Within PBEsol on r2SCAN geometries, Co migration by the vacancy mechanism in TiSi2 in Cmcm (on Si's site, paired with a vacancy of Si, axes a < c < b, rich limits set by the pure elements or spontaneous vacancies, ignoring other compounds) (remark: the same calculation in r2SCAN missed its lab check; diffusion in real samples may be far faster) is found to have an activation energy of diffusion with equilibrium vacancies (Ti-rich) of 1.57 eV and an activation energy of diffusion with equilibrium vacancies (Si-rich) of 2.58 eV.
Mn incorporated on the Ti sublattice in rutile TiO2 in P42/mnm (charge -1, spin 2, about D2h symmetry, nucleus: Mn with 6 O at 1.94 to 2.09 Å, part of the defect and with the most spin) was studied in DFT-HSE06 (remark: not checked against measurements), where its quadrupole coupling eQVzz/h of ⁵⁵Mn equals -55.8 MHz and its field-gradient asymmetry η equals 0.48.